Calculated properties

Q: What does DFT-r2SCAN give for a neutral O vacancy (next to 2 Ga and 2 V) in VGa2O4 (Imma) (28-atom cell)?
A: The mean outward relaxation of the nearest neighbours around the defect is -0.176 Å and the maximum host-atom displacement Δr_max is 0.253 Å.